[rev-vdW-DF2] CaPtP (Pmc21, no. 26), (110) face, 3.8 Å thick layer: E_vac − E_CBM = 2.19 eV
[r2SCAN+rVV10] ZrSSe (P2/m), sheet, 3 layers: E_vac − E_CBM = 5.41 eV
[r2SCAN+rVV10] CaTlSCl (R3m, no. 160), freestanding sheet, 2 ML (remark: doubtful): E_vac − E_CBM = 5.93 eV
[PBEsol] HfMnO4 (P2/c, no. 13), (010) face, 10.3 Å thick layer (remark: not the ground state): E_vac − E_CBM = 6.13 eV
[HSE06] AuGaTe3 (P-1, no. 2), (010) face, 12.8 Å thick layer: E_vac − E_CBM = 4.48 eV
[r2SCAN] CaGeO3 perovskite (Pnma), (001) surface, 10.5 Å film: E_vac − E_CBM = 4.28 eV
[HSE06] CsBH4 (F-43m, no. 216), (001) face, 3.6 Å thick layer: E_vac − E_CBM = 0.86 eV
[PBEsol] Bi3SbS6, (110)-oriented film, thickness: approx. 8 Å, indexing: ordered cell, substitution: Se for outermost S: E_vac − E_CBM = 4.47 eV
[rev-vdW-DF2] Hf4S4TeSe3, freestanding sheet: E_vac − E_CBM = 5.15 eV
[LAK] cubic BAs (F-43m), (110) surface, 11.8 Å film: E_vac − E_CBM = 4.76 eV
[r2SCAN] Tl2SeBr6 (I4/m), (101) surface, 11.8 Å film: E_vac − E_CBM = 4.81 eV
[revTPSS] Sr2PdO3 (Immm, no. 71), (010) face, 8.0 Å thick layer: E_vac − E_CBM = 2.98 eV